CaCu5-type LaCu5: theory against experiment

Formation energy
- calculated, PET-OMat-S (machine-learned potential): -0.157 eV/atom
- calculated, vdW-DF-C09: -0.126 eV/atom
- calculated, LDA: -0.128 eV/atom
- calculated, r²SCAN+rVV10: -0.129 eV/atom
- calculated, PET-OMAD-S (machine-learned potential): -0.063 eV/atom
- calculated, SevenNet-l3i5 (machine-learned potential): -0.171 eV/atom
- calculated, r2SCAN: -0.138 eV/atom
- calculated, optB86b-vdW: -0.154 eV/atom
- calculated, AM05: -0.107 eV/atom
- calculated, revTPSS: -0.103 eV/atom
- calculated, PBE: -0.137 eV/atom
- calculated, PET-MAD-S 1.6 (machine-learned potential): -0.155 eV/atom
- calculated, PBEsol: -0.133 eV/atom
- calculated, MACE-MPA-0 (machine-learned potential): -0.163 eV/atom
- measured: -75.7 kJ/mol, or -0.131 eV/atom (formation enthalpy, 298 K)

Lattice constant c
- calculated, PBE: 4.14 Å
- calculated, r2SCAN: 4.075 Å
- calculated, PBEsol: 4.048 Å
- measured: 4.12 Å (Zn5Ca type)
- measured: 4.116 Å (CaCu5 type)
- measured: 4.13 Å (D2d)
- measured: 4.086 Å (CaCu5 type)

Lattice constant a
- calculated, r2SCAN: 5.145 Å
- calculated, PBE: 5.202 Å
- calculated, PBEsol: 5.094 Å
- measured: 5.18 Å (D2d)
- measured: 5.17 Å (Zn5Ca type)